DFT results

[PBEsol] tetragonal SrYSb in I4/mmm, #139: C33 = 81.63 GPa, C44 = 22.01 GPa, Poisson's ratio (Hill) = 0.256
[PBEsol] WMo2CrN4 in P-6m2: C33 = 813.7 GPa, C44 = 222.2 GPa, Poisson's ratio (Hill) = 0.245, longitudinal wave velocity of the polycrystalline aggregate = 8.008 km/s, vt (polycrystal) = 4.653 km/s, θD from the mean sound velocity = 728.4 K
[HSE06] tetragonal NiZnGa in P42/mmc, #131: C33 = 250.9 GPa, C44 = 53.04 GPa, Poisson's ratio (Hill) = 0.283
[PBEsol] tetragonal Mg4La3Sc in P4/mmm, #123: C33 = 50.31 GPa, C44 = 40.70 GPa, Poisson's ratio (Hill) = 0.274
[PBEsol] trigonal Zr2S in P-3m1, #164: C33 = 227.7 GPa, C44 = 60.00 GPa, Poisson's ratio (Hill) = 0.335, longitudinal wave velocity of the polycrystalline aggregate = 5.624 km/s, vt (polycrystal) = 2.799 km/s, θD from the mean sound velocity = 346.3 K
[PBEsol] trigonal MgCuAs in P3m1, #156: C33 = 92.70 GPa, C44 = 7.03 GPa, Poisson's ratio (Hill) = 0.345
[PBEsol] In2AlNAs2 in P3m1: C33 = 145.0 GPa, C44 = 26.99 GPa, Poisson's ratio (Hill) = 0.324, Vickers hardness (empirical model) = 4.473 GPa, longitudinal wave velocity of the polycrystalline aggregate = 4.623 km/s, vt (polycrystal) = 2.358 km/s
[PBEsol] trigonal W2TiSiC4 in P3m1, #156: C33 = 345.9 GPa, C44 = 47.18 GPa, Poisson's ratio (Hill) = 0.372, longitudinal wave velocity of the polycrystalline aggregate = 5.961 km/s, vt (polycrystal) = 2.691 km/s, θD from the mean sound velocity = 393.8 K
[HSE06] CaMgCu in P4/nmm: C33 = 55.39 GPa, C44 = 25.45 GPa, Poisson's ratio (Hill) = 0.258
[PBEsol] tetragonal La2Sc2BiSb in I4mm, #107: C33 = 119.1 GPa, C44 = 22.93 GPa, Poisson's ratio (Hill) = 0.298, longitudinal wave velocity of the polycrystalline aggregate = 3.930 km/s, vt (polycrystal) = 2.109 km/s, θD from the mean sound velocity = 230.1 K
[PBEsol] θ-TaN in P-6m2: C33 = 859.3 GPa, C44 = 255.5 GPa, Poisson's ratio (Hill) = 0.214, longitudinal wave velocity of the polycrystalline aggregate = 6.813 km/s, vt (polycrystal) = 4.110 km/s, θD from the mean sound velocity = 615.4 K
[LDA] trigonal CrSeBr in P3m1, #156: C33 = 31.15 GPa, C44 = 9.08 GPa, maximum local spin moment = 2.851 μ_B, magnetocrystalline anisotropy energy (positive for an easy axis) = 0.000 meV per atom, MAE density (easy axis if positive) = 0.003 MJ/m³, orbital moment m_orb of the most strongly magnetic element = 0.010 μ_B
[PBEsol] tetragonal KHI2 in I4/mcm, #140: C33 = 13.20 GPa, C44 = 3.95 GPa, Poisson's ratio (Hill) = 0.277, longitudinal wave velocity of the polycrystalline aggregate = 2.271 km/s, vt (polycrystal) = 1.261 km/s, θD from the mean sound velocity = 129.9 K
[PBEsol] tetragonal RuRh2NiAl4 in P4mm, #99: C33 = 356.4 GPa, C44 = 118.0 GPa, Poisson's ratio (Hill) = 0.267, longitudinal wave velocity of the polycrystalline aggregate = 6.775 km/s, vt (polycrystal) = 3.821 km/s, θD from the mean sound velocity = 540.9 K
[PBEsol] tetragonal PtNi3Ge2 in P4mm, #99: C33 = 338.0 GPa, C44 = 2.25 GPa, Poisson's ratio (Hill) = 0.447
[PBEsol] Zr2V3W in R-3m: C33 = 242.1 GPa, C44 = 37.99 GPa, Poisson's ratio (Hill) = 0.399
[PBEsol] WMoC in P-3m1: C33 = 519.8 GPa, C44 = 145.7 GPa, Poisson's ratio (Hill) = 0.284, longitudinal wave velocity of the polycrystalline aggregate = 6.274 km/s, vt (polycrystal) = 3.445 km/s, θD from the mean sound velocity = 495.1 K
[PBEsol] tetragonal Ti3MoC4 in I4/mmm, #139: C33 = 635.9 GPa, C44 = 192.9 GPa, Poisson's ratio (Hill) = 0.204, longitudinal wave velocity of the polycrystalline aggregate = 9.874 km/s, vt (polycrystal) = 6.019 km/s, θD from the mean sound velocity = 922.2 K
[PBEsol] tetragonal MgAg2SiS4 in I-42m, #121: C33 = 83.93 GPa, C44 = 23.44 GPa, Poisson's ratio (Hill) = 0.379, longitudinal wave velocity of the polycrystalline aggregate = 4.849 km/s, vt (polycrystal) = 2.142 km/s, θD from the mean sound velocity = 260.5 K
[PBEsol] Rh2NiInC in P4/mmm: C33 = 324.9 GPa, C44 = 42.60 GPa, Poisson's ratio (Hill) = 0.366, longitudinal wave velocity of the polycrystalline aggregate = 5.610 km/s, vt (polycrystal) = 2.577 km/s, θD from the mean sound velocity = 370.5 K
[PBEsol] rhombohedral Sr2RuGa in R3m, #160: C33 = 23.92 GPa, C44 = 4.05 GPa, Poisson's ratio (Hill) = 0.337
[PBEsol] FrScSe2 in P63/mmc: C33 = 92.20 GPa, C44 = 25.67 GPa, Poisson's ratio (Hill) = 0.253, longitudinal wave velocity of the polycrystalline aggregate = 3.515 km/s, vt (polycrystal) = 2.021 km/s, θD from the mean sound velocity = 218.2 K
[PBEsol] Zr2TiZn3 in P4/mmm: C33 = 154.5 GPa, C44 = 86.35 GPa, Poisson's ratio (Hill) = 0.310, longitudinal wave velocity of the polycrystalline aggregate = 5.215 km/s, vt (polycrystal) = 2.736 km/s, θD from the mean sound velocity = 355.4 K
[PBEsol] tetragonal MoNi8 in I4/mmm, #139: C33 = 324.4 GPa, C44 = 144.6 GPa, Poisson's ratio (Hill) = 0.317, longitudinal wave velocity of the polycrystalline aggregate = 6.266 km/s, vt (polycrystal) = 3.244 km/s, θD from the mean sound velocity = 488.8 K
[PBEsol] Zr5Se4 in I4/m: C33 = 153.5 GPa, C44 = 55.64 GPa, Poisson's ratio (Hill) = 0.296, longitudinal wave velocity of the polycrystalline aggregate = 4.538 km/s, vt (polycrystal) = 2.443 km/s, θD from the mean sound velocity = 292.4 K
[PBEsol] trigonal SrMgAu2Ge2 in P-3m1, #164: C33 = 86.26 GPa, C44 = 27.17 GPa, Poisson's ratio (Hill) = 0.288, longitudinal wave velocity of the polycrystalline aggregate = 3.704 km/s, vt (polycrystal) = 2.021 km/s, θD from the mean sound velocity = 244.5 K
[r2SCAN] trigonal Ba2SrBi2 in P-3m1, #164: C33 = 36.49 GPa, C44 = 15.22 GPa, highest Gamma-point phonon wavenumber of the calculated cell = 102.5 1/cm, mixing energy relative to Sr3Bi2 and Ba3Bi2 in the P-3m1 structure = 26.57 meV per atom, Poisson's ratio (Hill) = 0.317, longitudinal wave velocity of the polycrystalline aggregate = 2.664 km/s
[r2SCAN] La3Rh2In3 in P-62m: C33 = 89.49 GPa, C44 = 34.24 GPa, Poisson's ratio (Hill) = 0.344, longitudinal wave velocity of the polycrystalline aggregate = 3.640 km/s, vt (polycrystal) = 1.774 km/s, θD from the mean sound velocity = 201.2 K
[rVV10] tetragonal Hf3Se2 in I4/mmm, #139: C33 = 55.57 GPa, C44 = 29.47 GPa, Poisson's ratio (Hill) = 0.217
[PBEsol] Hf2CuIn in I4/mmm: C33 = 171.4 GPa, C44 = 87.99 GPa, Poisson's ratio (Hill) = 0.292, longitudinal wave velocity of the polycrystalline aggregate = 4.094 km/s, vt (polycrystal) = 2.217 km/s, θD from the mean sound velocity = 278.8 K
[HSE06] tetragonal Nb2VC2 in P4/mbm, #127: C33 = 517.0 GPa, C44 = 153.3 GPa, highest Gamma-point phonon wavenumber of the calculated cell = 640.7 1/cm, mixing energy relative to Nb3C2 and V3C2 in the P4/mbm structure = -72.32 meV per atom, Poisson's ratio (Hill) = 0.275, longitudinal wave velocity of the polycrystalline aggregate = 8.062 km/s
[PBEsol] tetragonal MgLa2Zn4Si3 in P-4m2, #115: C33 = 131.0 GPa, C44 = 59.94 GPa, Poisson's ratio (Hill) = 0.244